{"compound": "β-Ga₂O₃", "system": "P-on-O substitution, oxygen site having 4 gallium neighbours, mean distance 2.01 Å, excess of spin-up over spin-down worth 0 μB at charge +5 and 1 μB at charge +4", "method": "DD-r²SCAN", "remark": "it has rearranged away from the named sites; the same atoms are lower as another defect; one charge is never the lowest (negative U); an unsure charge correction; such values missed their lab check", "vertical photoionization energy (electron release from charge +4) [eV]": 4.49}